| Compound | Symmetry | Method | Remark | Formation energy per atom [eV per atom] |
|---|---|---|---|---|
| LaAlB2O6 | R-3 | AM05 | - | -2.92 |
| K2CsNbO4 | I-4 | DFT (PBEsol) | - | -2.18 |
| Ga3Sr2Ba | P-1, no. 2 | PET-OMAD-S (machine-learned potential) | - | -0.41 |
| BaMgO2 | P3121 | rSCAN | doubtful: it includes the strain energy of another functional's geometry | -2.87 |